DFT results

Compound  Space group  Functional  Enthalpy of formation [eV/atom]
cubic ZrHf3CN3  Pm-3m, no. 221  SevenNet-l3i5 (machine-learned potential)  -1.63
CaHOBr  P63mc  DFT-HSE06  -2.12